Q: What does PBE+D3(BJ) give for CuAu-type InGaAs2 (+3% uniaxial strain along [110], other dimensions held)?
A: The energy relative to the unstrained cell is 6.242 meV/atom and the uniaxial stress, positive in tension is 2.512 GPa.

Task: estimate the GGA-PBE result for TaNb4C5 (#166) (at 12 GPa).
Answer: lattice constant a 3.131 Å, lattice constant c 38.34 Å, density 9.373 g/cm³, mean distance to the nearest neighbour 2.211 Å and mean distance from the C site to its 6 nearest neighbours 2.214 Å

Task: estimate the PBE+D3 result for SnSSe (#10) (+3% uniaxial strain along [001]) (remark: without LO-TO splitting).
Answer: top optical phonon 290 cm-1

Q: What does GGA-PBEsol give for LiGaO2 (lithium gallate) (#166) (on the lattice of LiInO2)?
A: The mean distance to the nearest neighbour is 2.165 Å and the mean distance from the Ga site to its 6 nearest neighbours is 2.106 Å.

Q: What does GGA-PBE give for Pb2ZrSnO6 (#160) (+1.6% biaxial strain in the (0001) plane, other dimensions held)?
A: The hole mass (harmonic mean over directions) is 0.950 m_e.

Task: estimate the DFT-LDA result for Sr2In2AlPb (#156) (+1.2% uniaxial strain along [1-100]).
Answer: volume 28.0 Å³/atom

Task: estimate the MACE-MPA-0 (machine-learned potential) result for Hf2CN (R-3m) (+0.5% biaxial strain in the (0001) plane).
Answer: energy relative to the unstrained cell 1.067 meV/atom and mean in-plane stress, positive in tension 2.807 GPa

Q: What does r2SCAN+rVV10 give for MnAsTe3 (#12) (on the lattice of MnPTe3)?
A: The net moment is 0.00 μB/atom.